Calculated properties

With HSE06 on r²SCAN+rVV10 geometries, we obtain for zincblende Ga₀.₇₅Sc₀.₂₅N containing compensating cation vacancies (2.08% of cation sites) and nitrogen vacancies (2.08% of nitrogen sites) (stress-free, one quasi-random Ga35Sc12N47 cell) (remark: not checked against measurements) an energy relative to the wurtzite phase of 68.8 meV per formula unit. With PBEsol, we obtain for Zn+Si co-substituted rocksalt AlN (cation-site fractions: 4.17% Zn, 4.17% Si) (stress-free, one quasi-random Al44Zn2Si2N48 cell) (remark: the same calculation in r2SCAN+rVV10 missed its lab check) an energy relative to the wurtzite phase of 267.1 meV per formula unit. Calculations on zinc blende AlN with Zn on 8.33% of the cation sites and Ta on 4.17% of the cation sites (stress-free, one quasi-random Al42Zn4Ta2N48 cell) with PBEsol (remark: not checked against measurements) yield an energy relative to the wurtzite phase of 75.5 meV per formula unit. With HSE06 on r²SCAN+rVV10 geometries, we obtain for sphalerite-structure Al₀.₇₅Sc₀.₂₅N:Ga (33.3 at.% of cations) (stress-free, one quasi-random Al20Ga16Sc12N48 cell) (remark: not checked against measurements) an energy relative to the wurtzite phase of 82.1 meV per formula unit.